Computed values

an isolated neutral Cd–Bi atom pair (lowest-lying state found, classical elastic scattering, repulsive part of the interaction, vs. relative kinetic energy) was studied in scalar-relativistic PBE0 (remark: not checked against measurements), where its transport cross section at 100 eV equals 5.89 Å², its transport cross section at 300 eV equals 3.91 Å², its transport cross section at 1000 eV equals 2.26 Å² and its transport cross section at 3000 eV equals 1.27 Å². Within scalar-relativistic LDA, an isolated neutral Na–Sn atom pair (lowest-lying state found, classical elastic scattering, repulsive part of the interaction, vs. relative kinetic energy) (remark: not checked against measurements) is found to have a transport cross section at 100 eV of 3.57 Å², a transport cross section at 300 eV of 2.16 Å², a transport cross section at 1000 eV of 1.05 Å² and a transport cross section at 3000 eV of 0.500 Å². Within scalar-relativistic r2SCAN, an isolated neutral Hf–Hf atom pair (lowest-lying state found, classical elastic scattering, repulsive part of the interaction, vs. relative kinetic energy) (remark: not checked against measurements) is found to have a transport cross section at 100 eV of 5.03 Å², a transport cross section at 300 eV of 3.38 Å², a transport cross section at 1000 eV of 2.06 Å² and a transport cross section at 3000 eV of 1.23 Å². an isolated neutral N–I atom pair (lowest-lying state found, classical elastic scattering, repulsive part of the interaction, vs. relative kinetic energy) was studied in scalar-relativistic CCSD(T) (remark: not checked against measurements), where its transport cross section at 100 eV equals 3.17 Å², its transport cross section at 300 eV equals 1.83 Å² and its transport cross section at 1000 eV equals 0.869 Å². an isolated neutral Ni–Rh atom pair (lowest-lying state found, classical elastic scattering, repulsive part of the interaction, vs. relative kinetic energy) was studied in scalar-relativistic ωB97M-V (remark: not checked against measurements), where its transport cross section at 100 eV equals 3.84 Å², its transport cross section at 300 eV equals 2.45 Å², its transport cross section at 1000 eV equals 1.39 Å² and its transport cross section at 3000 eV equals 0.760 Å². an isolated neutral Ar–Pt atom pair (lowest-lying state found, classical elastic scattering, repulsive part of the interaction, vs. relative kinetic energy) was studied in scalar-relativistic CCSD(T) (remark: not checked against measurements), where its transport cross section at 100 eV equals 4.20 Å², its transport cross section at 300 eV equals 2.66 Å², its transport cross section at 1000 eV equals 1.47 Å² and its transport cross section at 3000 eV equals 0.761 Å². an isolated neutral K–Sb atom pair (lowest-lying state found, classical elastic scattering, repulsive part of the interaction, vs. relative kinetic energy) was studied in scalar-relativistic CCSD(T) (remark: not checked against measurements), where its transport cross section at 100 eV equals 4.81 Å², its transport cross section at 300 eV equals 2.82 Å², its transport cross section at 1000 eV equals 1.43 Å² and its transport cross section at 3000 eV equals 0.701 Å². Within scalar-relativistic PBE0, an isolated pair of neutral K and Mo atoms (lowest electronic state found, classical scattering by the repulsive part of the potential, by centre-of-mass energy) (remark: not checked against measurements) is found to have a transport cross section at 100 eV of 4.07 Å², a transport cross section at 300 eV of 2.46 Å², a transport cross section at 1000 eV of 1.28 Å² and a transport cross section at 3000 eV of 0.622 Å². an isolated neutral Be–Zr atom pair (lowest-lying state found, classical elastic scattering, repulsive part of the interaction, vs. relative kinetic energy) was studied in scalar-relativistic MP2 (remark: not checked against measurements), where its transport cross section at 100 eV equals 2.26 Å², its transport cross section at 300 eV equals 1.20 Å², its transport cross section at 1000 eV equals 0.526 Å² and its transport cross section at 3000 eV equals 0.208 Å². Within scalar-relativistic ωB97M-V, an isolated neutral S–Ar atom pair (lowest-lying state found, classical elastic scattering, repulsive part of the interaction, vs. relative kinetic energy) (remark: not checked against measurements) is found to have a transport cross section at 100 eV of 3.36 Å², a transport cross section at 300 eV of 1.93 Å², a transport cross section at 1000 eV of 0.828 Å² and a transport cross section at 3000 eV of 0.355 Å². Within scalar-relativistic MP2, an isolated neutral N–Ta atom pair (lowest-lying state found, classical elastic scattering, repulsive part of the interaction, vs. relative kinetic energy) (remark: not checked against measurements; less sure, as one determinant describes the pair poorly) is found to have a transport cross section at 300 eV of 1.64 Å², a transport cross section at 1000 eV of 0.847 Å² and a transport cross section at 3000 eV of 0.405 Å². an isolated neutral F–Si atom pair (lowest-lying state found, classical elastic scattering, repulsive part of the interaction, vs. relative kinetic energy) was studied in scalar-relativistic ωB97M-V (remark: not checked against measurements), where its transport cross section at 100 eV equals 2.08 Å², its transport cross section at 300 eV equals 1.17 Å², its transport cross section at 1000 eV equals 0.478 Å² and its transport cross section at 3000 eV equals 0.191 Å².